Simulation summary

We ran PET-OMat-S (machine-learned potential) on Mn4Co2CuAuAl8 [Fmmm] and found that its incompressibility is 140 GPa.

We ran SevenNet-l3i5 (machine-learned potential) on Mg2ZnCd3O6 [Cm] and found that its incompressibility is 106 GPa.

We ran WC on Si7Ge [P-43m] and found that its incompressibility is 88 GPa.

We ran PET-MAD-S 1.6 (machine-learned potential) on Sn3PbSeS3 [P4/mmm] and found that its incompressibility is 54 GPa.

When Si3GeSn2 [I-4m2] is calculated with PET-MAD-S 1.6 (machine-learned potential), the incompressibility is 64 GPa.

When rhombohedral In1 O3 Sc1 [R3c] is calculated with MACE-MPA-0 (machine-learned potential), the incompressibility is 162 GPa.

When L12 AlCu₃ [Pm3̄m] is calculated with EAM (force field), the incompressibility is 155 GPa.

When Cs3RbF4 [Pm-3m] is calculated with PET-MAD-S 1.6 (machine-learned potential), the incompressibility is 25 GPa.

We ran MACE-MPA-0 (machine-learned potential) on NiAgCu4 [Cm] and found that its incompressibility is 130 GPa.

When Cd3ZnTe2S2 [Cmm2] is calculated with Stillinger-Weber (force field), the incompressibility is 57 GPa.

When MgCdSi2As4 [I-4] is calculated with SevenNet-0 (machine-learned potential), the incompressibility is 59 GPa.

When orthorhombic Cd4 Te5 Zn1 [Imm2] is calculated with bond-order (force field), the incompressibility is 40 GPa.

We ran PBEsol on Si4C2SnGe [I-4] and found that its incompressibility is 122 GPa.

We ran SevenNet-l3i5+D3(BJ) (machine-learned potential) on Li9BiSb2 [Immm] and found that its incompressibility is 42 GPa.

When Cd5S4Te [R3m] is calculated with PBEsol, the incompressibility is 56 GPa.

When trigonal Hg1 Mg1 Te3 Zn1 [P3m1] is calculated with PBEsol, the incompressibility is 42 GPa.

When monoclinic Al1 B5 Ga1 In1 N8 [Pm] is calculated with PET-OMAD-S (machine-learned potential), the incompressibility is 232 GPa.

When orthorhombic As1 Ga1 In1 P1 [Pmn2₁] is calculated with PBEsol, the incompressibility is 67 GPa.

When orthorhombic Au2 Cd1 Ge2 Na1 [Imm2] is calculated with PBE, the incompressibility is 48 GPa.

We ran PET-OMat-S (machine-learned potential) on rhombohedral Cr1 Fe2 Ni1 Ti4 [R3m] and found that its incompressibility is 168 GPa.

When GeSi3C3Sn [P3m1] is calculated with LDA, the incompressibility is 145 GPa.

When monoclinic H3 Na1 O5 Se1 [Cc] is calculated with MACE-MPA-0 (machine-learned potential), the incompressibility is 23 GPa.

When monoclinic Ga1 In2 S1 Se2 [Cm] is calculated with SevenNet-l3i5+D3(BJ) (machine-learned potential), the incompressibility is 30 GPa.

When monoclinic Co3 Ge5 Ni5 Si3 [Pm] is calculated with SevenNet-0 (machine-learned potential), the incompressibility is 150 GPa.